Calculated properties

Within r2SCAN+U, NbV3O4(PO4)4 (I4) is found to have a net magnetic moment μ of 0.0 μB/atom. Within r2SCAN, tetragonal palladium(II) oxide (P4_2/mmc) is found to have a net magnetic moment μ of 0.0 μB/atom. cubic MgPtBi (F-43m) was studied in LDA, where its net magnetic moment μ equals 0.0 μB/atom. Bi4As3Se (Pm) was studied in r2SCAN+rVV10, where its net magnetic moment μ equals 0.0 μB/atom. Within r2SCAN, orthorhombic SrCu4Zn2 (Pnma) is found to have a net magnetic moment μ of 0.0 μB/atom. YHfN2 (Pmmn) was studied in r2SCAN, where its net magnetic moment μ equals 0.0 μB/atom. KBa2SiO4F (I4/mcm) was studied in r2SCAN, where its net magnetic moment μ equals 0.0 μB/atom. Within r2SCAN, hexagonal WSi2N4 (P-6m2) is found to have a net magnetic moment μ of 0.0 μB/atom. Ba5Bi6O18 (C2/c) was studied in r2SCAN, where its net magnetic moment μ equals 0.0 μB/atom. Within r2SCAN, orthorhombic LiLuTiO4 (Pnma) is found to have a net magnetic moment μ of 0.0 μB/atom. Within r2SCAN, tetragonal Sc4InGe3O4 (P-4m2) is found to have a net magnetic moment μ of 0.0 μB/atom. Within r2SCAN, tetragonal Ba3AlO4 (I4/mcm) (remark: the magnetic order is undecided) is found to have a net magnetic moment μ of 0.1 μB/atom.